amorphous HfO$_{2}$ with 6.7×10¹⁴ OH/cm², tetrakis(ethylmethylamido)hafnium adsorbed on a full inhibitor layer of acetylacetone (enol) (bound by Hacac + OH* → C5H7O2* + H2O; 3.3 per nm²), 1.19 nm² cell, gas at 10 Pa by transition-state theory on ωB97M-V//r2SCAN+rVV10 (remark: not checked against measurements; crowded by its periodic images; one patch of a glass that a learned potential made; with estimated vibrations) => log10 θ$_{eq}$ of the intact molecule at 250 °C, neglecting reactions -9.1
bare CoSi$_{2}$(111) slab whose topmost trilayer is Si–Co–Si, surface Co atom (bonded to H and 7 Si; 0.6 Å below the adsorbate-free surface's top heavy atom) beside reacted B2H6 (split into B2H5 (on Co and Si) and H (on Co)), coverage 0.91 per nm² by RPBE ΔSCF on r2SCAN+rVV10 geometries (remark: its lab check passed, but had no case like this; its calibration, in a metal, may not carry over; other products may be lower) => Co 2p3/2 core-electron binding energy (CEBE) from E$_{F}$ on a scale anchored to one measured line 778.56 eV
gaseous GaH(OH2), name: aquahydridogallium by binary-encounter-Bethe (BEB) theory on Hartree-Fock orbitals with an ωB97M-V threshold (remark: not checked against measurements) => total ionisation cross section σ$_{ion}$ for 8 eV electrons 0.101 Å², total ionisation cross section σ$_{ion}$ for 10 eV electrons 0.811 Å², total ionisation cross section σ$_{ion}$ for 12 eV electrons 1.43 Å², total ionisation cross section σ$_{ion}$ for 15 eV electrons 2.32 Å², total ionisation cross section σ$_{ion}$ for 20 eV electrons 3.61 Å², total ionisation cross section σ$_{ion}$ for 30 eV electrons 5.24 Å²
non-crystalline In–Ga–Zn oxide with [In]:[Ga]:[Zn] = 3:1:2, O atom (bonded to 3 In; 3.33 Å from the defect) at interstitial H (charge +1; as a hydroxyl; nearest metals In at 2.6 Å, In at 2.7 Å, Ga at 2.9 Å, In at 3.0 Å and Ga at 3.1 Å) by r2SCAN (remark: such values missed their lab check; a learned potential made the glass) => C_Q (e²qQ/h) of ¹⁷O 6.18 MHz, asymmetry η$_{Q}$ of the quadrupole coupling tensor 0.42
threefold-coordinated Ga with a dangling bond, bonded to two As and one O, near the interface of Al$_{2}$O$_{3}$ on the Ga-terminated GaAs(001) surface, 0.5 Å into the GaAs from interface 2, the lower cation-terminated (001) face of GaAs against Al2O3, total charge 0, reaction: Ga-H → bare Ga + H in a nearby bond by r2SCAN (remark: one path at one site in one model; only H's modes are counted; not checked against measurements) => zero-point energy of the transition state minus that of the reactant state, with hydrogen -0.043 eV, zero-point vibrational energy (ZPVE) correction to the forward barrier height, deuterium case -0.031 eV, ZPVE correction to the reverse reaction barrier with H -0.037 eV, ΔZPE of the reverse barrier with deuterium -0.026 eV, ΔZPE of reaction for H -0.006 eV, ΔE$_{ZPE}$ (reaction, D) -0.004 eV
non-crystalline InGaZnO$_{4}$, 11 non-hydroxyl O atoms (those within 4 Å of the defect) at interstitial H (charge +1; as a hydroxyl; nearest metals Zn at 2.4 Å, Zn at 2.5 Å, Zn at 2.6 Å, In at 2.7 Å and Zn at 2.9 Å) by r2SCAN (remark: not checked against measurements; a learned potential made the glass; includes a lasting rearrangement of the glass; without the cell's charged background, about 0.2 eV higher per unit of positive charge) => mean initial-state ΔE$_{B}$(O 1s) relative to the same atoms with no defect -0.04 eV
removal of PH$_{3}$ from gaseous YCl$_{3}$(PH$_{3}$) to leave YCl$_{3}$ by PBE0-D3(BJ)//ωB97X-D3(BJ) (remark: not checked against measurements) => BDE(0 K) 0.87 eV
substitutional vanadium on an tantalum site in a-Ru$_{50}$Ta$_{50}$, mean over sites by r2SCAN (remark: not checked against measurements; a learned potential made the glass; only 2 sites gave a value; sites were chosen for an easy hop of the host's atom) => migration barrier into a neighboring Ta vacancy 0.70 eV
N impurity replacing O at the 180° DW on (010) in the polar o-phase (Pca2_1) of HfO$_{2}$, with the tetragonal pattern kept and the polar layers in register, at -1% biaxial strain across the polar axis, charge -1, defect at (0.25, 0.75, 0.25) of the non-polar parent's cell, 3-fold O site, one defect per 53 Å² of wall by HSE06 on r2SCAN+rVV10 geometries (remark: not checked against measurements; uncorrected for its images' field, which can attract the wall) => absolute value of the defect energy difference between the two domains 0.001 eV
atomic carbon overlayer on the Ni/Si-terminated (010) surface of NiSi (b < a < c setting), 1.16 nm² cell by optB88-vdW//rev-vdW-DF2 (remark: not checked against measurements; the surface itself rearranges; at best metastable in rev-vdW-DF2) => average formation energy per adsorbed species at 12.1 per square nanometre, relative to CH$_{4}$ and H$_{2}$ in the gas phase 2.50 eV, average formation energy per adsorbed species at 13.9 per square nanometre, relative to CH$_{4}$ and H$_{2}$ in the gas phase 2.65 eV
NH$_{2}$- and H-passivated Si(100)-(2×1) with one of each on every dimer and the NH$_{2}$ groups lined up on a single side of the row, reaction aniline → NHPh* + H* (by N-H scission, opening one of the surface's Si-Si bonds), 1.18 nm² cell by rev-vdW-DF2//r2SCAN+rVV10 (remark: not checked against measurements) => ΔE$_{r}$ for forming the adsorbed products from the non-interacting reactants -0.58 eV
O-terminated TiN(111) (1 ML of O on the sites of the next N layer, with H on one third of the O atoms), B atom (bonded to 3 F, and to O of the surface) of intact adsorbed BF3, coverage 1.08 per nm² by r2SCAN ΔSCF on r2SCAN+rVV10 geometries (remark: not checked against measurements; an idealized termination) => B 1s CLS relative to B coordinated to 3 F in an isolated BF$_{3}$ molecule, with the pre-adsorption surface work function added -5.26 eV, initial-state B 1s binding energy shift (vs. B bound to 3 F in gaseous BF$_{3}$, work function of the adsorbate-free surface added) -1.99 eV, screening contribution ΔE$_{scr}$ to the B 1s XPS shift from B with 3 F nearest neighbours in BF$_{3}$ vapour, after adding the surface's pre-adsorption work function -3.27 eV
e + CHI → I + CH+ + 2e (dissociative ionization, gas phase) by ωB97M-V//ωB97X-D3(BJ) (remark: a ground state's spin is unsure) => thermochemical threshold at 0 K 13.28 eV
hydrogen-terminated 4H-SiC(000$\bar{1}$) surface, reaction Al(CH3)3(g) + H* → Al(CH3)2* + CH4(g) (exchange with a surface group; the two bonds swap partners) at a surface C atom, 0.98 nm² cell by rev-vdW-DF2//r2SCAN+rVV10 (remark: not checked against measurements) => adsorption energy prior to reaction (negative values indicate binding) -0.46 eV, E$_{rxn}$ (non-interacting reactants to non-interacting products) -0.68 eV, ΔE (separated reactants → adsorbed products, before desorption) -0.85 eV, energy of desorption of the volatile reaction product 0.16 eV
V_O with 2 added H near the a-Al$_{2}$O$_{3}$/a-InGa$_{3}$Zn$_{2}$O$_{8}$ interface, 4.9 Å into the amorphous InGa3Zn2O8 from interface 1 by HISS (remark: one site in one model; shallow levels aren't counted; the passivant doesn't stay bonded at the defect; a nearby site is lower; a lower state of another sort isn't counted; includes a wider rearrangement of the stack) => stable charge state at the a-InGa$_{3}$Zn$_{2}$O$_{8}$ VBM 4 e, thermodynamically stable charge state for E$_{F}$ at the a-InGa$_{3}$Zn$_{2}$O$_{8}$ CBM 2 e
CH$_{3}$CH$_{2}$CH$_{2}$CH$_{3}$(ads) → CH$_{3}$CH$_{2}$CH$_{2}$CH$_{2}$(ads) + H(ads) on RhAl(110) with mixed Al/Rh termination by r2SCAN+rVV10//rev-vdW-DF2 (remark: not checked against measurements) => reaction energy for separately adsorbed reactants and products 0.27 eV
low quartz (SiO$_{2}$), point defect Va$_{\mathrm{Si}}$, charge -3, spin 1/2, about C1 symmetry, nucleus: O with 1 Si at 1.57 Å, 2.35 Å from the atom with the most spin by PBEsol on HSE06 geometries (remark: HSE06, which gave the structure, may spread the hole too far) => isotropic part of the ¹⁷O hyperfine tensor -102 MHz, anisotropic ¹⁷O hyperfine coupling constant b (A∥ = a + 2b) -49.8 MHz, ¹⁷O quadrupolar coupling constant C$_{Q}$ -5.48 MHz, spin-up minus spin-down electron count in the atom's Voronoi cell 0.339 electrons
amorphous Al$_{2}$O$_{3}$ with 7.2×10¹⁴ OH/cm², reaction [C4H12NSi]* + Ru(tmm)(CO)3 → [C4H12NSi]Ru(tmm)(CO)2* + CO (Ru(tmm)(CO)3 = tricarbonyl(trimethylenemethane)ruthenium) at a full inhibitor layer of bis(dimethylamino)dimethylsilane (bound by SiMe2(NMe2)2 + H* → SiC4H12N* + C2H7N; 1.8 per nm²), less one molecule per cell,, 1.11 nm² cell by optB88-vdW//r2SCAN+rVV10 (remark: not checked against measurements; one patch of a glass that a learned potential made; the slab has a lower form) => ΔE$_{r}$ for forming the adsorbed products from the non-interacting reactants 0.32 eV, reaction energy to the fully separated products, referenced to the separated reactants 0.59 eV
wurtzite AlN:Zr with 6.25% cation-site substitution and 2.08% of cation sites vacant for charge compensation, (0001) film at -3% biaxial strain, one quasi-random Al44Zr3N48 cell by LDA (remark: not checked against measurements) => piezoelectrically stiffened longitudinal sound velocity along the c axis 10.31 km/s
zincblende AlP [F$\bar{4}$3m, no. 216], point defect W$_{\mathrm{Al}}$, charge +1, 2 unpaired electrons by r2SCAN => W displacement from the ideal lattice site 0.00 Å
interstitial H in amorphous In-Ga-Zn oxide (In:Ga:Zn = 2:1:2), 161-atom sample no. 2, Fermi level at the conduction band minimum, against ½H2 by DD-PBE0 (remark: a learned potential made the glass; not checked against measurements; includes a lasting rearrangement of the glass) => lowest formation energy over all sites for a hydroxyl next to two trapped electrons at charge -1 -0.06 eV
MoF adsorbate on a tetragonal MoSi$_{2}$(112) slab with Si termination and a pre-existing F adlayer of 12.1 atoms nm⁻², 1.24 nm² cell by rev-vdW-DF2 (remark: the surface itself rearranges; may include a further rebuilding of the surface) => Bader charge on the adsorbate (net) 0.20 e, work function change upon adsorption, ΔΦ 0.11 eV, upper end of the adsorbate's harmonic vibrational spectrum 648 1/cm
Ge:Sn (Fd-3m, 3.12 at.% substitutional, N_Sn = 1.4×10²¹ cm⁻³), periodic array of neutral dopants, at the undoped r2SCAN lattice, no spin-orbit coupling, conduction band edge taken at L by r2SCAN (remark: not checked against measurements) => cell volume times rms matrix element of the dopant potential between conduction states separated by 1.11 Å⁻¹ and lying 0.03 eV from the band edge 35 eV Å³
pristine Mo(110), band of the Hf-Cl stretch of Cl bonded to Hf (one mode per cell) at the reacting site after the step HfCl4 → HfCl3* + Cl*, 1.1 nm² cell by PBEsol (remark: not checked against measurements; the product may have lower forms) => integrated IR absorption intensity per cell, polarised along the surface normal 20 km/mol
face-centered cubic Au, point defect W$_{\mathrm{Au}}$ by PBEsol (remark: this method missed its lab check) => trace of the relaxation volume tensor -1.1 Å3, biaxial strain coefficient of the formation energy, (111) plane, tensile strain positive 7 meV/%, ∂E$_{form}$/∂ε for [100] uniaxial loading with free lateral relaxation, tensile strain positive 1 meV/%
clean (10$\bar{1}$0) surface of InN, reaction Ga (adatom) + In (top layer) → Ga (top layer) + In (adatom) (incorporation of an adatom), 1.61 nm² cell by r2SCAN+rVV10 => average bond length between the Ga adatom and the host atoms 2.86 Å, mean bond length ⟨d(Ga–host)⟩ for Ga in the first surface layer 1.89 Å
T-phase (P4mm) BaTiO$_{3}$ (001) layer between two grounded Pt (001) contacts, 21 cation planes thick, ending in BaO, fcc Pt strained to fit the film, abrupt single-domain model by TASK on r2SCAN+rVV10 geometries (remark: the same calculation in HSE06 missed its lab check) => electron barrier Φ$_{e}$ at the interface with negative bound polarization charge 0.77 eV, conduction-band offset from the electrode Fermi level (P toward the interface) 1.29 eV, depth of the valence-band maximum below the electrode Fermi level (P away from the interface) 1.86 eV, depth of the valence-band maximum below the electrode Fermi level (P toward the interface) 1.34 eV
wurtzite GaN [P6$_{3}$mc, no. 186], Va$_{\mathrm{Ga}}$-As$_{\mathrm{N}}$ pair, in its lowest form at each charge by r2SCAN (remark: not checked against measurements) => lowest principal value of the force dipole tensor at defect charge q = -2, Fermi level at the top of the valence band (positive when it dilates the crystal) 1.8 eV, median eigenvalue of P$_{ij}$ for q = -2 and E$_{F}$ = E$_{v}$ (positive = lattice expansion) 11.9 eV, maximum principal elastic dipole, charge -2, E$_{F}$ − E$_{VBM}$ = 0 (positive for expansion) 20.4 eV
gas-phase dissociation ZrCp(NMe2) → ZrCp + NMe2 by B2GP-PLYP-D3(BJ)//ωB97X-D3(BJ) (remark: not checked against measurements; a ground state's spin is unsure) => BDE(0 K) 4.02 eV
bare Ge(100), with buckled dimers (p(2×2)), C atom (in C2H6Ga; bonded to 3 H and Ga; one of 2 alike) of reacted GaMe3 (split into C2H6Ga (on Ge) and CH3 (on Ge)), coverage 0.78 per nm² by HSE06 ΔSCF on r2SCAN+rVV10 geometries (remark: not checked against measurements; other products may be lower) => E$_{B}$(C 1s) − E$_{B}$(C 1s, C bonded to 3 H and Ga in gas-phase GaMe3) -0.94 eV
fluorinated In$_{2}$O$_{3}$(111) in the bixbyite structure, with 3.4 bridging F nm⁻², after replacing 3.4 O nm⁻² by 2 F each, reaction O(surface) + F2(g) → 2 F(surface) + 1/2 O2(g), 1.78 nm² cell by rev-vdW-DF2//r2SCAN+rVV10 (remark: not checked against measurements; a rebuilt layer, which a real surface needn't reach) => average reaction energy from zero to this coverage -4.12 eV
gaseous CrO2HEt, name: ethylhydridodioxochromium by ωB97M-V//ωB97X-D3(BJ) => energy of the optimised, rearranged cation relative to the vertically ionised molecule -3.92 eV, E(anion, rearranged minimum) − E(anion, neutral geometry) -1.80 eV